{"formula": "Zr2WSiO8", "sg": "R3m", "case": "+2.25% uniaxial strain along [0001], other dimensions held", "xc": "MACE-MPA-0 (machine-learned potential)", "strain energy [meV atom⁻¹]": 4.501, "uniaxial stress (tension positive) [GPa]": 2.438}
{"formula": "TiBiFe2O6", "sg": "R3", "case": "+1.6% uniaxial strain along [1-100]", "xc": "PET-OMat-S (machine-learned potential)", "remark": "not the ground state", "strain energy [meV atom⁻¹]": 1.347, "uniaxial stress (tension positive) [GPa]": 2.286}
{"formula": "ordered Ga0.25In0.75N", "sg": "Pm", "case": "+2% biaxial strain in the (001) plane", "xc": "GFN1-xTB (tight binding)", "strain energy [meV atom⁻¹]": 5.523, "mean in-plane stress σ∥ (positive = tensile) [GPa]": 2.696}
{"formula": "β-GaN", "case": "+0.8% uniaxial strain along [001]", "xc": "Tersoff (force field)", "strain energy [meV atom⁻¹]": 0.368, "uniaxial stress (tension positive) [GPa]": 1.305}
{"formula": "ordered Sn0.25Si0.25Ge0.5", "sg": "R-3m", "case": "+2.25% biaxial strain in the (0001) plane, other dimensions held", "xc": "GFN1-xTB (tight binding)", "strain energy [meV atom⁻¹]": 9.567, "mean in-plane stress σ∥ (positive = tensile) [GPa]": 2.478}
{"formula": "α-quartz SiO2", "sg": "P3221", "case": "+2% uniaxial strain along [1-100]", "xc": "rigid-ion Morse (force field)", "strain energy [meV atom⁻¹]": 1.184, "uniaxial stress (tension positive) [GPa]": 1.502}
{"formula": "SnSSe", "sg": "Cm", "case": "-1.6% biaxial strain in the (001) plane", "xc": "PET-OMat-S+D3(BJ) (machine-learned potential)", "strain energy [meV atom⁻¹]": 5.482, "mean in-plane stress σ∥ (positive = tensile) [GPa]": -2.372}
{"formula": "cinnabar-phase CdTe", "case": "-0.75% biaxial strain in the (0001) plane", "xc": "MACE-MPA-0 (machine-learned potential)", "strain energy [meV atom⁻¹]": 0.593, "mean in-plane stress σ∥ (positive = tensile) [GPa]": -0.395}
{"formula": "Tl2As2SnS6", "sg": "P-3", "case": "+1.5% uniaxial strain along [0001]", "xc": "MACE-MPA-0 (machine-learned potential)", "strain energy [meV atom⁻¹]": 0.564, "uniaxial stress (tension positive) [GPa]": 0.427}
{"formula": "ordered RuCl1.5Br1.5", "sg": "Pm", "case": "+0.5% biaxial strain in the (001) plane", "xc": "PBE+D3(BJ)", "strain energy [meV atom⁻¹]": 0.320, "mean in-plane stress σ∥ (positive = tensile) [GPa]": 0.286}
{"formula": "ordered Si0.5Ge0.3Sn0.2", "sg": "R3m", "case": "+1.5% biaxial strain in the (0001) plane, other dimensions held", "xc": "MACE-MPA-0 (machine-learned potential)", "strain energy [meV atom⁻¹]": 5.239, "mean in-plane stress σ∥ (positive = tensile) [GPa]": 2.266}
{"formula": "In3GaPSb2As", "sg": "Pmm2", "case": "-3% uniaxial strain along [001]", "xc": "PET-OMat-S (machine-learned potential)", "strain energy [meV atom⁻¹]": 3.868, "uniaxial stress (tension positive) [GPa]": -1.301}
{"formula": "hcp Fe", "case": "+3% uniaxial strain along [11-20], other dimensions held", "xc": "PET-OMAD-S (machine-learned potential)", "strain energy [meV atom⁻¹]": 13.63, "uniaxial stress (tension positive) [GPa]": 14.08}
{"formula": "indium gallium aluminum phosphide (InGa4AlP6)", "sg": "Cm", "case": "+1.5% biaxial strain in the (100) plane", "xc": "GFN1-xTB (tight binding)", "strain energy [meV atom⁻¹]": 4.337, "mean in-plane stress σ∥ (positive = tensile) [GPa]": 2.013}
{"formula": "titanium aluminum carbide (Ti3AlC2)", "sg": "P63/mmc", "case": "+3% uniaxial strain along [11-20]", "xc": "PET-MAD-S 1.6 (machine-learned potential)", "strain energy [meV atom⁻¹]": 10.06, "uniaxial stress (tension positive) [GPa]": 8.437}
{"formula": "ordered GaP0.75As0.25", "sg": "Cm", "case": "-1.5% uniaxial strain along [010]", "xc": "GFN1-xTB (tight binding)", "strain energy [meV atom⁻¹]": 1.604, "uniaxial stress (tension positive) [GPa]": -1.521}